Task: estimate the HSE06 + spin-orbit coupling result for the interface of Ge with Si<sub>1−x</sub>Ge<sub>x</sub> (x = 0.59375) on a (001) Si<sub>0.3125</sub>Ge<sub>0.6875</sub> substrate.
Answer: E<sub>c</sub>(Si<sub>0.40625</sub>Ge<sub>0.59375</sub>) - E<sub>c</sub>(Ge) -0.187 eV, E<sub>v</sub>(Ge) - E<sub>v</sub>(Si<sub>0.40625</sub>Ge<sub>0.59375</sub>) 0.384 eV, calculated energy gap of Ge 0.699 eV and calculated energy gap of Si<sub>0.40625</sub>Ge<sub>0.59375</sub> 0.897 eV

Q: What does HSE06 + spin-orbit coupling give for In0.6875Ga0.3125As/In0.6875Al0.3125As on In0.625Al0.375As(001)?
A: The E<sub>c</sub>(In<sub>0.6875</sub>Al<sub>0.3125</sub>As) - E<sub>c</sub>(In<sub>0.6875</sub>Ga<sub>0.3125</sub>As) is 0.377 eV, the E<sub>v</sub>(In<sub>0.6875</sub>Ga<sub>0.3125</sub>As) - E<sub>v</sub>(In<sub>0.6875</sub>Al<sub>0.3125</sub>As) is 0.149 eV, the calculated energy gap of In<sub>0.6875</sub>Ga<sub>0.3125</sub>As is 0.464 eV and the calculated energy gap of In<sub>0.6875</sub>Al<sub>0.3125</sub>As is 0.990 eV.

Task: estimate the HSE06 + spin-orbit coupling result for the interface of Si<sub>1−x</sub>Ge<sub>x</sub> (x = 0.125) with Si<sub>1−x</sub>Ge<sub>x</sub> (x = 0.28125) on a (001) Si substrate.
Answer: E<sub>c</sub>(Si<sub>0.71875</sub>Ge<sub>0.28125</sub>) - E<sub>c</sub>(Si<sub>0.875</sub>Ge<sub>0.125</sub>) 0.0564 eV, E<sub>v</sub>(Si<sub>0.875</sub>Ge<sub>0.125</sub>) - E<sub>v</sub>(Si<sub>0.71875</sub>Ge<sub>0.28125</sub>) -0.163 eV, calculated energy gap of Si<sub>0.875</sub>Ge<sub>0.125</sub> 1.02 eV and calculated energy gap of Si<sub>0.71875</sub>Ge<sub>0.28125</sub> 0.915 eV

Task: estimate the HSE06 + spin-orbit coupling result for the interface of ZnSe<sub>1−x</sub>Te<sub>x</sub> (x = 0.25) with MgS on a (001) GaAs substrate.
Answer: E<sub>c</sub>(MgS) - E<sub>c</sub>(ZnSe<sub>0.75</sub>Te<sub>0.25</sub>) 0.481 eV, E<sub>v</sub>(ZnSe<sub>0.75</sub>Te<sub>0.25</sub>) - E<sub>v</sub>(MgS) 2.12 eV, calculated energy gap of ZnSe<sub>0.75</sub>Te<sub>0.25</sub> 1.93 eV and calculated energy gap of MgS 4.53 eV

Q: What does HSE06 + spin-orbit coupling give for the interface of Zn<sub>x</sub>Cd<sub>1−x</sub>Se (x = 0.375) with Zn<sub>0.3125</sub>Cd<sub>0.6875</sub>S<sub>0.875</sub>Se<sub>0.125</sub> on a (001) InP substrate?
A: The E<sub>c</sub>(Zn<sub>0.3125</sub>Cd<sub>0.6875</sub>S<sub>0.875</sub>Se<sub>0.125</sub>) - E<sub>c</sub>(Zn<sub>0.375</sub>Cd<sub>0.625</sub>Se) is 0.0729 eV, the E<sub>v</sub>(Zn<sub>0.375</sub>Cd<sub>0.625</sub>Se) - E<sub>v</sub>(Zn<sub>0.3125</sub>Cd<sub>0.6875</sub>S<sub>0.875</sub>Se<sub>0.125</sub>) is 0.393 eV, the calculated energy gap of Zn<sub>0.375</sub>Cd<sub>0.625</sub>Se is 1.62 eV and the calculated energy gap of Zn<sub>0.3125</sub>Cd<sub>0.6875</sub>S<sub>0.875</sub>Se<sub>0.125</sub> is 2.08 eV.

Q: What does HSE06 + spin-orbit coupling give for the interface of In<sub>0.4375</sub>Al<sub>0.375</sub>Ga<sub>0.1875</sub>As with In<sub>x</sub>Ga<sub>1−x</sub>As (x = 0.5) on a (001) InP substrate?
A: The E<sub>c</sub>(In<sub>0.5</sub>Ga<sub>0.5</sub>As) - E<sub>c</sub>(In<sub>0.4375</sub>Al<sub>0.375</sub>Ga<sub>0.1875</sub>As) is -0.358 eV, the E<sub>v</sub>(In<sub>0.4375</sub>Al<sub>0.375</sub>Ga<sub>0.1875</sub>As) - E<sub>v</sub>(In<sub>0.5</sub>Ga<sub>0.5</sub>As) is -0.190 eV, the calculated energy gap of In<sub>0.4375</sub>Al<sub>0.375</sub>Ga<sub>0.1875</sub>As is 1.20 eV and the calculated energy gap of In<sub>0.5</sub>Ga<sub>0.5</sub>As is 0.652 eV.

Q: What does HSE06 + spin-orbit coupling give for In0.5625Ga0.4375As/In0.5Al0.4375Ga0.0625As on In0.375Al0.625As(001)?
A: The E<sub>c</sub>(In<sub>0.5</sub>Al<sub>0.4375</sub>Ga<sub>0.0625</sub>As) - E<sub>c</sub>(In<sub>0.5625</sub>Ga<sub>0.4375</sub>As) is 0.440 eV, the E<sub>v</sub>(In<sub>0.5625</sub>Ga<sub>0.4375</sub>As) - E<sub>v</sub>(In<sub>0.5</sub>Al<sub>0.4375</sub>Ga<sub>0.0625</sub>As) is 0.275 eV, the calculated energy gap of In<sub>0.5625</sub>Ga<sub>0.4375</sub>As is 0.625 eV and the calculated energy gap of In<sub>0.5</sub>Al<sub>0.4375</sub>Ga<sub>0.0625</sub>As is 1.34 eV.

Q: What does HSE06 + spin-orbit coupling give for the interface of Zn<sub>x</sub>Cd<sub>1−x</sub>Se (x = 0.125) with Cd<sub>x</sub>Mg<sub>1−x</sub>Se (x = 0.3125) on a (110) GaSb substrate?
A: The E<sub>c</sub>(Cd<sub>0.3125</sub>Mg<sub>0.6875</sub>Se) - E<sub>c</sub>(Zn<sub>0.125</sub>Cd<sub>0.875</sub>Se) is 0.690 eV, the E<sub>v</sub>(Zn<sub>0.125</sub>Cd<sub>0.875</sub>Se) - E<sub>v</sub>(Cd<sub>0.3125</sub>Mg<sub>0.6875</sub>Se) is 0.435 eV, the calculated energy gap of Zn<sub>0.125</sub>Cd<sub>0.875</sub>Se is 1.40 eV and the calculated energy gap of Cd<sub>0.3125</sub>Mg<sub>0.6875</sub>Se is 2.52 eV.

Q: What does HSE06 + spin-orbit coupling give for the interface of Ge with Si<sub>1−x</sub>Ge<sub>x</sub> (x = 0.125) on a (001) Si substrate?
A: The E<sub>c</sub>(Si<sub>0.875</sub>Ge<sub>0.125</sub>) - E<sub>c</sub>(Ge) is -0.361 eV, the E<sub>v</sub>(Ge) - E<sub>v</sub>(Si<sub>0.875</sub>Ge<sub>0.125</sub>) is 0.928 eV, the calculated energy gap of Ge is 0.455 eV and the calculated energy gap of Si<sub>0.875</sub>Ge<sub>0.125</sub> is 1.02 eV.

Q: What does HSE06 + spin-orbit coupling give for the interface of Al<sub>0.4375</sub>Ga<sub>0.5625</sub>P<sub>0.6875</sub>Sb<sub>0.3125</sub> with GaAs<sub>1−x</sub>Sb<sub>x</sub> (x = 0.0625) on a (001) GaAs substrate?
A: The E<sub>c</sub>(GaAs<sub>0.9375</sub>Sb<sub>0.0625</sub>) - E<sub>c</sub>(Al<sub>0.4375</sub>Ga<sub>0.5625</sub>P<sub>0.6875</sub>Sb<sub>0.3125</sub>) is -0.268 eV, the E<sub>v</sub>(Al<sub>0.4375</sub>Ga<sub>0.5625</sub>P<sub>0.6875</sub>Sb<sub>0.3125</sub>) - E<sub>v</sub>(GaAs<sub>0.9375</sub>Sb<sub>0.0625</sub>) is -0.108 eV, the calculated energy gap of Al<sub>0.4375</sub>Ga<sub>0.5625</sub>P<sub>0.6875</sub>Sb<sub>0.3125</sub> is 1.51 eV and the calculated energy gap of GaAs<sub>0.9375</sub>Sb<sub>0.0625</sub> is 1.13 eV.

Task: estimate the HSE06 + spin-orbit coupling result for the interface of In<sub>0.9375</sub>Al<sub>0.0625</sub>As<sub>0.875</sub>Sb<sub>0.125</sub> with In<sub>0.6875</sub>Al<sub>0.3125</sub>As<sub>0.375</sub>Sb<sub>0.625</sub> on a (001) GaSb substrate.
Answer: E<sub>c</sub>(In<sub>0.6875</sub>Al<sub>0.3125</sub>As<sub>0.375</sub>Sb<sub>0.625</sub>) - E<sub>c</sub>(In<sub>0.9375</sub>Al<sub>0.0625</sub>As<sub>0.875</sub>Sb<sub>0.125</sub>) 0.645 eV, E<sub>v</sub>(In<sub>0.9375</sub>Al<sub>0.0625</sub>As<sub>0.875</sub>Sb<sub>0.125</sub>) - E<sub>v</sub>(In<sub>0.6875</sub>Al<sub>0.3125</sub>As<sub>0.375</sub>Sb<sub>0.625</sub>) -0.295 eV, calculated energy gap of In<sub>0.9375</sub>Al<sub>0.0625</sub>As<sub>0.875</sub>Sb<sub>0.125</sub> 0.250 eV and calculated energy gap of In<sub>0.6875</sub>Al<sub>0.3125</sub>As<sub>0.375</sub>Sb<sub>0.625</sub> 0.600 eV

Q: What does HSE06 + spin-orbit coupling give for the interface of GaAs with AlAs<sub>1−x</sub>P<sub>x</sub> (x = 0.9375) on a (001) GaAs substrate?
A: The E<sub>c</sub>(AlAs<sub>0.0625</sub>P<sub>0.9375</sub>) - E<sub>c</sub>(GaAs) is -0.314 eV, the E<sub>v</sub>(GaAs) - E<sub>v</sub>(AlAs<sub>0.0625</sub>P<sub>0.9375</sub>) is 0.880 eV, the calculated energy gap of GaAs is 1.30 eV and the calculated energy gap of AlAs<sub>0.0625</sub>P<sub>0.9375</sub> is 1.87 eV.

Task: estimate the HSE06 + spin-orbit coupling result for the interface of In<sub>0.0625</sub>Al<sub>0.5</sub>Ga<sub>0.4375</sub>As with AlAs on a (110) GaAs substrate.
Answer: E<sub>c</sub>(AlAs) - E<sub>c</sub>(In<sub>0.0625</sub>Al<sub>0.5</sub>Ga<sub>0.4375</sub>As) -0.232 eV, E<sub>v</sub>(In<sub>0.0625</sub>Al<sub>0.5</sub>Ga<sub>0.4375</sub>As) - E<sub>v</sub>(AlAs) 0.327 eV, calculated energy gap of In<sub>0.0625</sub>Al<sub>0.5</sub>Ga<sub>0.4375</sub>As 1.87 eV and calculated energy gap of AlAs 1.97 eV

Q: What does HSE06 + spin-orbit coupling give for Si0.8125Ge0.1875/Ge on Ge(001)?
A: The E<sub>c</sub>(Ge) - E<sub>c</sub>(Si<sub>0.8125</sub>Ge<sub>0.1875</sub>) is 0.628 eV, the E<sub>v</sub>(Si<sub>0.8125</sub>Ge<sub>0.1875</sub>) - E<sub>v</sub>(Ge) is -0.426 eV, the calculated energy gap of Si<sub>0.8125</sub>Ge<sub>0.1875</sub> is 0.513 eV and the calculated energy gap of Ge is 0.716 eV.

Q: What does HSE06 + spin-orbit coupling give for the interface of InP with Zn<sub>x</sub>Cd<sub>1−x</sub>Se (x = 0.5) on a (110) InP substrate (remark: this method failed a lab check: barrier for electrons)?
A: The E<sub>c</sub>(Zn<sub>0.5</sub>Cd<sub>0.5</sub>Se) - E<sub>c</sub>(InP) is -0.0670 eV.

Task: estimate the HSE06 + spin-orbit coupling result for the interface of Si<sub>1−x</sub>Ge<sub>x</sub> (x = 0.96875) with Ge on a (001) Ge substrate.
Answer: E<sub>c</sub>(Ge) - E<sub>c</sub>(Si<sub>0.03125</sub>Ge<sub>0.96875</sub>) 0.00379 eV, E<sub>v</sub>(Si<sub>0.03125</sub>Ge<sub>0.96875</sub>) - E<sub>v</sub>(Ge) -0.0208 eV, calculated energy gap of Si<sub>0.03125</sub>Ge<sub>0.96875</sub> 0.733 eV and calculated energy gap of Ge 0.716 eV

Q: What does HSE06 + spin-orbit coupling give for the interface of Si<sub>1−x</sub>Ge<sub>x</sub> (x = 0.6875) with Si<sub>1−x</sub>Ge<sub>x</sub> (x = 0.25) on a (110) Si substrate?
A: The E<sub>c</sub>(Si<sub>0.75</sub>Ge<sub>0.25</sub>) - E<sub>c</sub>(Si<sub>0.3125</sub>Ge<sub>0.6875</sub>) is -0.0522 eV, the E<sub>v</sub>(Si<sub>0.3125</sub>Ge<sub>0.6875</sub>) - E<sub>v</sub>(Si<sub>0.75</sub>Ge<sub>0.25</sub>) is 0.467 eV, the calculated energy gap of Si<sub>0.3125</sub>Ge<sub>0.6875</sub> is 0.492 eV and the calculated energy gap of Si<sub>0.75</sub>Ge<sub>0.25</sub> is 0.907 eV.

Task: estimate the HSE06 + spin-orbit coupling result for the interface of In<sub>x</sub>Al<sub>1−x</sub>As (x = 0.625) with InAs<sub>1−x</sub>P<sub>x</sub> (x = 0.5625) on a (001) InP substrate.
Answer: E<sub>c</sub>(InAs<sub>0.4375</sub>P<sub>0.5625</sub>) - E<sub>c</sub>(In<sub>0.625</sub>Al<sub>0.375</sub>As) -0.256 eV, E<sub>v</sub>(In<sub>0.625</sub>Al<sub>0.375</sub>As) - E<sub>v</sub>(InAs<sub>0.4375</sub>P<sub>0.5625</sub>) 0.00385 eV, calculated energy gap of In<sub>0.625</sub>Al<sub>0.375</sub>As 1.15 eV and calculated energy gap of InAs<sub>0.4375</sub>P<sub>0.5625</sub> 0.896 eV

Task: estimate the a dielectric-dependent hybrid + spin-orbit coupling result for β-In0.5Ga1.5O3/β-In0.25Ga1.75O3 on β-In0.5Ga1.5O3(010).
Answer: E<sub>c</sub>(β-In<sub>0.25</sub>Ga<sub>1.75</sub>O<sub>3</sub>) - E<sub>c</sub>(β-In<sub>0.5</sub>Ga<sub>1.5</sub>O<sub>3</sub>) 0.173 eV, calculated energy gap of β-In<sub>0.5</sub>Ga<sub>1.5</sub>O<sub>3</sub> 4.40 eV and calculated energy gap of β-In<sub>0.25</sub>Ga<sub>1.75</sub>O<sub>3</sub> 4.59 eV

Q: What does HSE06 + spin-orbit coupling give for CdS/Zn0.75Cd0.25Se0.875Te0.125 on InP(001)?
A: The E<sub>c</sub>(Zn<sub>0.75</sub>Cd<sub>0.25</sub>Se<sub>0.875</sub>Te<sub>0.125</sub>) - E<sub>c</sub>(CdS) is 0.409 eV, the E<sub>v</sub>(CdS) - E<sub>v</sub>(Zn<sub>0.75</sub>Cd<sub>0.25</sub>Se<sub>0.875</sub>Te<sub>0.125</sub>) is -0.798 eV, the calculated energy gap of CdS is 2.09 eV and the calculated energy gap of Zn<sub>0.75</sub>Cd<sub>0.25</sub>Se<sub>0.875</sub>Te<sub>0.125</sub> is 1.70 eV.

Q: What does a dielectric-dependent hybrid + spin-orbit coupling give for the interface of β-(Al<sub>x</sub>Ga<sub>1−x</sub>)<sub>2</sub>O<sub>3</sub> (x = 0.625) with β-Al<sub>0.75</sub>In<sub>0.5</sub>Ga<sub>0.75</sub>O<sub>3</sub> on a (010) β-Ga<sub>2</sub>O<sub>3</sub> substrate?
A: The E<sub>c</sub>(β-Al<sub>0.75</sub>In<sub>0.5</sub>Ga<sub>0.75</sub>O<sub>3</sub>) - E<sub>c</sub>(β-Al<sub>1.25</sub>Ga<sub>0.75</sub>O<sub>3</sub>) is -1.30 eV, the calculated energy gap of β-Al<sub>1.25</sub>Ga<sub>0.75</sub>O<sub>3</sub> is 6.37 eV and the calculated energy gap of β-Al<sub>0.75</sub>In<sub>0.5</sub>Ga<sub>0.75</sub>O<sub>3</sub> is 4.96 eV.

Q: What does HSE06 + spin-orbit coupling give for the interface of Si<sub>1−x</sub>Ge<sub>x</sub> (x = 0.3125) with Si<sub>1−x</sub>Ge<sub>x</sub> (x = 0.53125) on a (001) Si substrate?
A: The E<sub>c</sub>(Si<sub>0.46875</sub>Ge<sub>0.53125</sub>) - E<sub>c</sub>(Si<sub>0.6875</sub>Ge<sub>0.3125</sub>) is 0.0872 eV, the E<sub>v</sub>(Si<sub>0.6875</sub>Ge<sub>0.3125</sub>) - E<sub>v</sub>(Si<sub>0.46875</sub>Ge<sub>0.53125</sub>) is -0.225 eV, the calculated energy gap of Si<sub>0.6875</sub>Ge<sub>0.3125</sub> is 0.896 eV and the calculated energy gap of Si<sub>0.46875</sub>Ge<sub>0.53125</sub> is 0.758 eV.

Task: estimate the HSE06 + spin-orbit coupling result for the interface of In<sub>x</sub>Ga<sub>1−x</sub>As (x = 0.0625) with Al<sub>x</sub>Ga<sub>1−x</sub>As (x = 0.3125) on a (001) GaAs substrate.
Answer: E<sub>c</sub>(Al<sub>0.3125</sub>Ga<sub>0.6875</sub>As) - E<sub>c</sub>(In<sub>0.0625</sub>Ga<sub>0.9375</sub>As) 0.318 eV, E<sub>v</sub>(In<sub>0.0625</sub>Ga<sub>0.9375</sub>As) - E<sub>v</sub>(Al<sub>0.3125</sub>Ga<sub>0.6875</sub>As) 0.209 eV, calculated energy gap of In<sub>0.0625</sub>Ga<sub>0.9375</sub>As 1.19 eV and calculated energy gap of Al<sub>0.3125</sub>Ga<sub>0.6875</sub>As 1.72 eV

Q: What does HSE06 + spin-orbit coupling give for GaAs/GaAs0.4375P0.5625 on GaAs0.5P0.5(001)?
A: The E<sub>c</sub>(GaAs<sub>0.4375</sub>P<sub>0.5625</sub>) - E<sub>c</sub>(GaAs) is 0.242 eV, the E<sub>v</sub>(GaAs) - E<sub>v</sub>(GaAs<sub>0.4375</sub>P<sub>0.5625</sub>) is 0.344 eV, the calculated energy gap of GaAs is 1.41 eV and the calculated energy gap of GaAs<sub>0.4375</sub>P<sub>0.5625</sub> is 1.99 eV.

Task: estimate the a dielectric-dependent hybrid + spin-orbit coupling result for β-Ga2O3/β-Al0.25Ga1.75O3 on β-Ga2O3(001).
Answer: E<sub>c</sub>(β-Al<sub>0.25</sub>Ga<sub>1.75</sub>O<sub>3</sub>) - E<sub>c</sub>(β-Ga<sub>2</sub>O<sub>3</sub>) 0.177 eV, calculated energy gap of β-Ga<sub>2</sub>O<sub>3</sub> 5.04 eV and calculated energy gap of β-Al<sub>0.25</sub>Ga<sub>1.75</sub>O<sub>3</sub> 5.23 eV

Task: estimate the HSE06 + spin-orbit coupling result for the interface of ZnO with Mg<sub>x</sub>Zn<sub>1−x</sub>O (x = 0.25) on a (10−10) Cd<sub>0.0625</sub>Zn<sub>0.9375</sub>O substrate.
Answer: E<sub>c</sub>(Mg<sub>0.25</sub>Zn<sub>0.75</sub>O) - E<sub>c</sub>(ZnO) 0.319 eV, calculated energy gap of ZnO 2.44 eV and calculated energy gap of Mg<sub>0.25</sub>Zn<sub>0.75</sub>O 2.97 eV

Task: estimate the HSE06 + spin-orbit coupling result for the interface of AlN with In<sub>0.1875</sub>Al<sub>0.6875</sub>Ga<sub>0.125</sub>N on a (10−10) Al<sub>0.5625</sub>Ga<sub>0.4375</sub>N substrate.
Answer: E<sub>c</sub>(In<sub>0.1875</sub>Al<sub>0.6875</sub>Ga<sub>0.125</sub>N) - E<sub>c</sub>(AlN) -1.08 eV, calculated energy gap of AlN 5.50 eV and calculated energy gap of In<sub>0.1875</sub>Al<sub>0.6875</sub>Ga<sub>0.125</sub>N 3.94 eV

Task: estimate the a dielectric-dependent hybrid + spin-orbit coupling result for La0.5Y0.5Al0.5Sc0.5O3/AgTa0.5Nb0.5O3 on SrTiO3(001) (remark: this method failed a lab check: barrier for electrons).
Answer: E<sub>c</sub>(AgTa<sub>0.5</sub>Nb<sub>0.5</sub>O<sub>3</sub>) - E<sub>c</sub>(La<sub>0.5</sub>Y<sub>0.5</sub>Al<sub>0.5</sub>Sc<sub>0.5</sub>O<sub>3</sub>) -3.13 eV

Q: What does HSE06 + spin-orbit coupling give for the interface of GaAs<sub>1−x</sub>Sb<sub>x</sub> (x = 0.375) with In<sub>0.4375</sub>Al<sub>0.375</sub>Ga<sub>0.1875</sub>As on a (001) In<sub>0.9375</sub>Al<sub>0.0625</sub>P substrate?
A: The E<sub>c</sub>(In<sub>0.4375</sub>Al<sub>0.375</sub>Ga<sub>0.1875</sub>As) - E<sub>c</sub>(GaAs<sub>0.625</sub>Sb<sub>0.375</sub>) is -0.0202 eV, the E<sub>v</sub>(GaAs<sub>0.625</sub>Sb<sub>0.375</sub>) - E<sub>v</sub>(In<sub>0.4375</sub>Al<sub>0.375</sub>Ga<sub>0.1875</sub>As) is 0.576 eV, the calculated energy gap of GaAs<sub>0.625</sub>Sb<sub>0.375</sub> is 0.691 eV and the calculated energy gap of In<sub>0.4375</sub>Al<sub>0.375</sub>Ga<sub>0.1875</sub>As is 1.25 eV.

Q: What does HSE06 + spin-orbit coupling give for the interface of InAs with In<sub>x</sub>Ga<sub>1−x</sub>As (x = 0.8125) on a (001) In<sub>0.81</sub>Al<sub>0.19</sub>As substrate?
A: The E<sub>c</sub>(In<sub>0.8125</sub>Ga<sub>0.1875</sub>As) - E<sub>c</sub>(InAs) is 0.0346 eV, the E<sub>v</sub>(InAs) - E<sub>v</sub>(In<sub>0.8125</sub>Ga<sub>0.1875</sub>As) is 0.0472 eV, the calculated energy gap of InAs is 0.313 eV and the calculated energy gap of In<sub>0.8125</sub>Ga<sub>0.1875</sub>As is 0.395 eV.

Task: estimate the HSE06 + spin-orbit coupling result for the interface of In<sub>x</sub>Ga<sub>1−x</sub>P (x = 0.5625) with GaAs<sub>1−x</sub>P<sub>x</sub> (x = 0.4375) on a (110) GaAs substrate.
Answer: E<sub>c</sub>(GaAs<sub>0.5625</sub>P<sub>0.4375</sub>) - E<sub>c</sub>(In<sub>0.5625</sub>Ga<sub>0.4375</sub>P) 0.0265 eV, E<sub>v</sub>(In<sub>0.5625</sub>Ga<sub>0.4375</sub>P) - E<sub>v</sub>(GaAs<sub>0.5625</sub>P<sub>0.4375</sub>) -0.286 eV, calculated energy gap of In<sub>0.5625</sub>Ga<sub>0.4375</sub>P 1.85 eV and calculated energy gap of GaAs<sub>0.5625</sub>P<sub>0.4375</sub> 1.59 eV

Task: estimate the HSE06 + spin-orbit coupling result for the interface of Zn<sub>x</sub>Cd<sub>1−x</sub>Se (x = 0.4375) with Hg<sub>0.25</sub>Zn<sub>0.1875</sub>Mg<sub>0.5625</sub>Se on a (001) InP substrate.
Answer: E<sub>c</sub>(Hg<sub>0.25</sub>Zn<sub>0.1875</sub>Mg<sub>0.5625</sub>Se) - E<sub>c</sub>(Zn<sub>0.4375</sub>Cd<sub>0.5625</sub>Se) 0.114 eV, E<sub>v</sub>(Zn<sub>0.4375</sub>Cd<sub>0.5625</sub>Se) - E<sub>v</sub>(Hg<sub>0.25</sub>Zn<sub>0.1875</sub>Mg<sub>0.5625</sub>Se) 0.208 eV, calculated energy gap of Zn<sub>0.4375</sub>Cd<sub>0.5625</sub>Se 1.68 eV and calculated energy gap of Hg<sub>0.25</sub>Zn<sub>0.1875</sub>Mg<sub>0.5625</sub>Se 2.01 eV